DFT results

At the rev-vdW-DF2 level, a single Ru dopant replacing a host atom 2.2 Å under the Ta(110) surface shows a Ru z-coordinate relative to the top atoms of the clean slab (positive towards vacuum) of -2.28 Å, a deviation of the ruthenium atom from the regular lattice position of 0.03 Å, a Ru–Ta nearest-neighbour distance of 2.69 Å, a net Bader charge of Ru of -1.19 e and a largest shift in a host atom's position of 0.13 Å.

At the a collision-limit estimate on ωB97M(2)//PBE0-D3(BJ) level, the gas-phase reaction BH2(iPr) → BH2 + iPr (remark: not checked against measurements) shows a log10 of an upper bound on the high-pressure rate constant in s⁻¹ at 200 °C of -26.9, a log10 of an upper bound on the high-pressure rate constant in s⁻¹ at 300 °C of -18.9 and a log10 of an upper bound on the high-pressure rate constant in s⁻¹ at 400 °C of -13.3.